Simulation summary

Q: What does r2SCAN ΔSCF on r2SCAN+rVV10 geometries give for a surface In atom (bonded to 5 O, and to O of the adsorbate; 1.0 Å below the adsorbate-free surface's top heavy atom; one of 3 alike) beside reacted H2O2 (split into HO2 (on In) and H (on O)) on pristine bixbyite-type In2O3(111) (surface coverage 0.56 nm⁻²) (remark: other products may be lower)?
A: The In 3d5/2 CLS relative to the substrate component is 0.22 eV, the In 3d5/2 CLS in the initial-state approximation, relative to the substrate peak is 0.10 eV and the relaxation contribution to the In 3d5/2 chemical shift with respect to the substrate peak is 0.12 eV.